Computed values

When NiCu3Au4 intermetallic (No. 47) is calculated with r²SCAN, the CIE 1976 lightness is 85, the CIELAB red-green coordinate a* is 1, the CIELAB b* is 8 and the CIELAB chroma C* is 8.
When ScRuB4 (Cmmm) is calculated with r²SCAN, the CIE 1976 lightness is 74, the CIELAB red-green coordinate a* is 1, the CIELAB b* is -2 and the CIELAB chroma C* is 2.
We ran r²SCAN on YPt2Si (Pnma) and found that its CIE 1976 lightness is 76, its CIELAB red-green coordinate a* is -2, its CIELAB b* is 3 and its CIELAB chroma C* is 4.
When barium rhodium antimonide (BaRhSb2) (No. 63) is calculated with r²SCAN+rVV10, the CIE 1976 lightness is 72, the CIELAB red-green coordinate a* is -1, the CIELAB b* is 4 and the CIELAB chroma C* is 5.
When Sn4AsTe7 (P-3m1) is calculated with r²SCAN+rVV10, the CIE 1976 lightness is 81, the CIELAB red-green coordinate a* is 2, the CIELAB b* is 1 and the CIELAB chroma C* is 2.
When MnFe2 intermetallic (No. 63) is calculated with r²SCAN, the CIE 1976 lightness is 78, the CIELAB red-green coordinate a* is 0.00, the CIELAB b* is 1 and the CIELAB chroma C* is 1.
We ran r²SCAN on SrCaAu2In4 intermetallic (No. 38) and found that its CIE 1976 lightness is 81, its CIELAB red-green coordinate a* is -1, its CIELAB b* is -4 and its CIELAB chroma C* is 4.
When Sr3Mg2In3 (Cmcm) is calculated with r²SCAN, the CIE 1976 lightness is 82, the CIELAB red-green coordinate a* is 1, the CIELAB b* is 12 and the CIELAB chroma C* is 12.
When CaYPd2P2 (P-3m1) is calculated with r²SCAN, the CIE 1976 lightness is 73, the CIELAB red-green coordinate a* is 2, the CIELAB b* is 10 and the CIELAB chroma C* is 10.
When nickel rhodium selenide (NiRh5Se8) (No. 216) is calculated with r²SCAN, the CIE 1976 lightness is 76, the CIELAB red-green coordinate a* is -2, the CIELAB b* is 4 and the CIELAB chroma C* is 4.
When hafnium titanium carbide (Hf2TiC3) (No. 164) is calculated with r²SCAN, the CIE 1976 lightness is 72, the CIELAB red-green coordinate a* is 1, the CIELAB b* is 5 and the CIELAB chroma C* is 5.
When LaAuSn2 (Immm) is calculated with r²SCAN, the CIE 1976 lightness is 78, the CIELAB red-green coordinate a* is 1, the CIELAB b* is -2 and the CIELAB chroma C* is 2.
We ran r²SCAN on AcTl3 intermetallic (No. 221) and found that its CIE 1976 lightness is 88, its CIELAB red-green coordinate a* is 2, its CIELAB b* is 1 and its CIELAB chroma C* is 2.
We ran r²SCAN on Au5Zn (Cmmm) and found that its CIE 1976 lightness is 87, its CIELAB red-green coordinate a* is 6, its CIELAB b* is 22 and its CIELAB chroma C* is 23.
When Sr2PdPt intermetallic (No. 123) is calculated with r²SCAN, the CIE 1976 lightness is 79, the CIELAB red-green coordinate a* is 1, the CIELAB b* is 5 and the CIELAB chroma C* is 5.
When scandium nickel silicide (Sc2Ni3Si) (No. 166) is calculated with r²SCAN, the CIE 1976 lightness is 77, the CIELAB red-green coordinate a* is -1, the CIELAB b* is 7 and the CIELAB chroma C* is 7.